Calculated properties

## La5Bi4As (Immm, No. 71)
SevenNet-0 (machine-learned potential) results
E_f: -1.14 eV/atom

## Mg5S2SeTe2 (C2/m)
DFT-r2SCAN results
E_f: -1.30 eV/atom